First-principles data

At the DFT (r2SCAN) level, Mo diffusion along the Σ13 (31-40)[0001] symmetric tilt grain boundary in hcp Ru (remark: this method missed its lab check) shows an activation energy for migration of the Mo–vacancy pair on Ru sites along [0001] of 1.59 eV, an activation energy for migration of the Mo–vacancy pair on Ru sites along [5$\bar{7}$20] of 1.66 eV, an activation energy for migration of the Mo interstitial or interstitialcy along [0001] of 1.02 eV and an activation energy for migration of the Mo interstitial or interstitialcy along [5$\bar{7}$20] of 2.15 eV.